| crystal | symmetry | case | theory | remark | direction-averaged in-plane stress σip (positive for tension) [GPa] |
|---|---|---|---|---|---|
| LaSiGeTaO₈ | I4̄m2, No. 119 | ε_biax = +1.5% in the (100) plane, all other strains zero | DFT (PBEsol) | - | 6.949 |
| Ag₃Cu₂Cl₅ | C2/m, No. 12 | -3% (010) biaxial strain | DFT (PBEsol) | doubtful | -1.310 |
| Sc₄AlN₅ | C2/m, No. 12 | +3% (010) biaxial strain | DFT (PBE) | - | 12.53 |
| Ge₃Si₃N₈ | Pm, No. 6 | +2% (010) biaxial strain | DFT (PBEsol) | - | 9.027 |